First-principles data

geminal-silanol-terminated α-quartz SiO2(0001) (9.7 OH nm⁻²), etch step (*O)2SiF2 + H2O(g) + H2O(g) → (*O)SiF2(OH) + *OH + H2O(g) (H2O breaking the Si-O back bond, with a second H2O as the proton's relay), 1.44 nm² cell
functional: transition-state theory on RPBE//r2SCAN+rVV10
remark: r2SCAN+rVV10 missed its lab check on barriers
base-10 logarithm of the first-order rate constant in s⁻¹ for reaction of the adsorbed reactant at 25 °C: -22.4
base-10 logarithm of the first-order rate constant in s⁻¹ for reaction of the adsorbed reactant at 250 °C: -8.7
base-10 logarithm of the first-order rate constant in s⁻¹ for reaction of the adsorbed reactant at 600 °C: -1.5

Si(001) 2x1 (rest of the surface covered with Cl), reaction Si3H8(g) → Si2H5* + SiH3* (dissociative adsorption) at the two atoms of one dimer (bare Si and bare Si), 2.36 nm² cell
functional: transition-state theory on HSE06-D3(BJ)//r2SCAN+rVV10
remark: r2SCAN+rVV10 missed its lab check on barriers
log10 of the first-order rate constant in s⁻¹ for barrier crossing from the adsorbed state at 800 °C: 10.1
log10 of the first-order rate constant in s⁻¹ for barrier crossing from the adsorbed state at 1000 °C: 10.3